Calculated properties

Q: What does non-SCC DFTB+LJ (tight binding) give for an atomically thin sheet of BN (boron nitride) (No. 42) (N = 3 layers)?
A: The CBM effective mass is 0.52 m₀.

Q: What does PBEsol+D3(BJ) give for SnGeBi$_{4}$Te$_{8}$ (No. 8) (remark: doubtful: the gap is so narrow that the bands may be inverted)?
A: The CBM effective mass is 0.09 m₀.

Task: estimate the PBE+D3(BJ) result for Hf$_{2}$Zr$_{2}$S$_{5}$Se$_{3}$ (No. 8) (remark: doubtful).
Answer: CBM effective mass 0.48 m₀

Task: estimate the GGA-PBEsol result for In3Ga2AlN6 (Cm).
Answer: CBM effective mass 0.11 m₀